First-principles data

a 4-layer stack of GaS in AbbA CaaC AbbA BaaB stacking, sites lettered from the bottom, anions in capitals by HSE06 on r2SCAN+rVV10 geometries (remark: not checked against measurements) → V_2 − V_1 (mean electrostatic potential at each layer's atoms, layers numbered from the bottom) 13.9 mV, V_3 − V_2 (mean electrostatic potential at each layer's atoms, layers numbered from the bottom) -6.9 mV, V_4 − V_3 (mean electrostatic potential at each layer's atoms, layers numbered from the bottom) -7.1 mV
6L WS2 stack with AbA BcB CaC BcB CaC BcB stacking, sites lettered from the bottom, anions in capitals by r2SCAN+rVV10 (remark: not checked against measurements) → V_2 − V_1 (mean electrostatic potential at each layer's atoms, layers numbered from the bottom) -46.4 mV, sheet density of electrons donated by layer 1 to layer 2 above 1.64 ×10¹² cm⁻², V_3 − V_2 (mean electrostatic potential at each layer's atoms, layers numbered from the bottom) -54.3 mV, sheet density of electrons donated by layer 2 to layer 3 above 1.71 ×10¹² cm⁻², V_4 − V_3 (mean electrostatic potential at each layer's atoms, layers numbered from the bottom) 54.7 mV, sheet density of electrons donated by layer 3 to layer 4 above -1.75 ×10¹² cm⁻²
a 6-layer stack of BN in Ab Bc Ab Ca Ab Bc stacking, sites lettered from the bottom, anions in capitals by r2SCAN+rVV10 (remark: not checked against measurements) → V_2 − V_1 (mean electrostatic potential at each layer's atoms, layers numbered from the bottom) 139.2 mV, sheet density of electrons donated by layer 1 to layer 2 above -3.30 ×10¹² cm⁻², V_3 − V_2 (mean electrostatic potential at each layer's atoms, layers numbered from the bottom) -118.2 mV, sheet density of electrons donated by layer 2 to layer 3 above 3.23 ×10¹² cm⁻², V_4 − V_3 (mean electrostatic potential at each layer's atoms, layers numbered from the bottom) -121.6 mV, sheet density of electrons donated by layer 3 to layer 4 above 3.28 ×10¹² cm⁻²